DFT results

Al3La in Pmmn, No. 59 / DFT-r2SCAN / calculated electronic band gap: 0.00 eV
NiTiZr2 in P4/mmm, No. 123 / DFT (LDA) / D(E) averaged from about 0.2 eV below to about 0.2 eV above E_F: 0.936 states/eV per atom / average v_F: 2.997 10⁵ m/s